First-principles data

compound, symmetry, case, theory, remark, result
A15 V3Au, Pm-3n, "Cd substituting for V, 1 in 24", vdW-DF3-opt1, -, electronic density of states near the Fermi level (within about 0.4 eV) 1.309 states/eV per atom
TaMoCo₅Al, Amm2, "V_Co⁰ center (site 3 of 3), 32-atom supercell", r²SCAN+rVV10, -, electronic density of states near the Fermi level (within about 0.4 eV) 0.761 states/eV per atom
L12 Ni₃Ge, -, -, optPBE-vdW, "doubtful: the average over energy may be far from the value at the Fermi level itself, and can even change the other way", electronic density of states near the Fermi level (within about 0.4 eV) 0.680 states/eV per atom
Sc₂Fe₃Cu, P6₃/mmc, -, DFT-HSE06, -, electronic density of states near the Fermi level (within about 0.4 eV) 0.515 states/eV per atom; DOS spin polarization near EF -33.03 %; largest atomic spin magnetic moment 2.973 Bohr magnetons
Ca₂MgCo₂, C2/m, -, DFT-PBEsol, -, electronic density of states near the Fermi level (within about 0.4 eV) 0.951 states/eV per atom; DOS spin polarization near EF -40.11 %; G_Hill 23.76 GPa; Hill-averaged Young's modulus 62.52 GPa; largest atomic spin magnetic moment 0.934 Bohr magnetons; Poisson's ratio νH in the Hill approximation 0.316
1T-NbS2, P-3m1, -, sX-LDA, -, electronic density of states near the Fermi level (within about 0.4 eV) 0.457 states/eV per atom
Ru₂CoCu, P6̄m2, "Co_Cu⁰ center, 36-atom supercell", SOGGA, -, electronic density of states near the Fermi level (within about 0.4 eV) 1.142 states/eV per atom; DOS spin polarization near EF 9.62 %; largest atomic spin magnetic moment 1.163 Bohr magnetons
Cs₂PdCuCl₆, I4/mmm, "I_Cl center (next to 1 Cu), site fraction 1/24", DFT (LDA), -, electronic density of states near the Fermi level (within about 0.4 eV) 0.403 states/eV per atom
Sc₄CSb₂, I4/mmm, -, DFT-HSE06, -, electronic density of states near the Fermi level (within about 0.4 eV) 0.644 states/eV per atom
HfW₂TiO₈, Imm2, -, rev-vdW-DF2, -, electronic density of states near the Fermi level (within about 0.4 eV) 0.414 states/eV per atom
LaRu₂In₂B, P4/mmm, "Ga_B center, site fraction 1/4", DFT-HSE06, -, electronic density of states near the Fermi level (within about 0.4 eV) 0.278 states/eV per atom
La2HfRh4Ge3, P-4m2, "neutral Ge vacancy (4-fold site), 30-atom cell", r²SCAN+SOC, -, electronic density of states near the Fermi level (within about 0.4 eV) 0.519 states/eV per atom
Gd₂Ni₁₂As₇, P6̄, -, DFT-r2SCAN, -, electronic density of states near the Fermi level (within about 0.4 eV) 0.565 states/eV per atom; DOS spin polarization near EF -4.20 %; largest atomic spin magnetic moment 7.108 Bohr magnetons
Co3PdNi, R3m, -, rev-vdW-DF2, -, electronic density of states near the Fermi level (within about 0.4 eV) 1.179 states/eV per atom; DOS spin polarization near EF -63.01 %; largest atomic spin magnetic moment 1.729 Bohr magnetons
Hf₂TiRh₂NiAl₃, Amm2, "In_Al center (10-fold site), site fraction 1/9", vdW-DF, -, electronic density of states near the Fermi level (within about 0.4 eV) 0.518 states/eV per atom
WCo, P6₃/mmc, "Ir_Co center, site fraction 1/18", rev-vdW-DF2, -, electronic density of states near the Fermi level (within about 0.4 eV) 0.931 states/eV per atom
Ba₃Sr₃Ir₃AlGa₂, Cm, -, DFT-HSE06, -, electronic density of states near the Fermi level (within about 0.4 eV) 0.667 states/eV per atom; mixing energy relative to BaSrIrGa and BaSrIrAl in the R3m structure -2.606 meV/atom
WPO₅, C2/c, "F_O center (site 2 of 3), site fraction 1/20", DFT-PBEsol, -, electronic density of states near the Fermi level (within about 0.4 eV) 0.428 states/eV per atom
La4Ir3Ga, Pmm2, "Pt substituting for Ir (site 2 of 3), 1 in 12", DFT-PBEsol, -, electronic density of states near the Fermi level (within about 0.4 eV) 0.632 states/eV per atom
Ca2Ag4ZnAl3, P-4m2, -, DFT-HSE06, -, electronic density of states near the Fermi level (within about 0.4 eV) 0.437 states/eV per atom
TiMn₃Ir₂Al₂, P4̄m2, -, BEEF-vdW, doubtful, electronic density of states near the Fermi level (within about 0.4 eV) 0.554 states/eV per atom; DOS spin polarization near EF 79.51 %; largest atomic spin magnetic moment 2.820 Bohr magnetons
Y4AsPSe2, P2/m, "Sb substituting for P, 1 in 4", DFT-r2SCAN, -, electronic density of states near the Fermi level (within about 0.4 eV) 0.316 states/eV per atom
TaSi₂, P3₂12, "Mo_Si center, site fraction 1/18", DFT-PBEsol, -, electronic density of states near the Fermi level (within about 0.4 eV) 0.354 states/eV per atom
Ca₂Ir₂GeSi, P4mm, "Ir_Ge⁰ center, 24-atom supercell", DFT-HSE06, -, electronic density of states near the Fermi level (within about 0.4 eV) 0.328 states/eV per atom